{"formula": "N at the Σ7 (321)[-111] symmetric tilt grain boundary in bcc W", "case": "interstitial, 1.06 solute atoms per nm²", "xc": "PBEsol + Landauer transport", "remark": "the same calculation in r2SCAN missed its lab check on pure metals' clean boundaries; may not be converged", "specific resistance added to the clean boundary's [fΩ m²]": 0.050, "specific resistance [fΩ m²]": 1.16, "mean electron reflection probability [%]": 51.4, "Landauer conductance per area [×10¹⁵ S/m²]": 0.4441}